Formula & Symmetry & System & Functional & Remark & d$_{NN}$(W–B) [Å] & Spring constant for stretching between tungsten and the closest boron atom [eV/Å²] & W–B distance (2nd to 3rd nearest B atoms) [Å] & Radial force constant k$_{r}$ between W and each of the 2nd to 3rd closest neighbouring B atoms [eV/Å²] & W–B distance (4th nearest B atom) [Å] & Bond-stretching force constant k between W and its 4th closest B atom [eV/Å²] \\
\hline
BN & F-43m & interstitial W, neutral & DFT-HSE06 & from a small supercell, whose images affect the defect strongly & 1.89 & 30.7 & 1.93 & 24.3 & 1.96 & 20.4 \\